Calculations on a (110) slab of cubic AuCuSi (space group F4̄3m, no. 216) (film thickness 10.1 Å) with HSE06 hybrid DFT (remark: doubtful) yield a work function of 4.65 eV.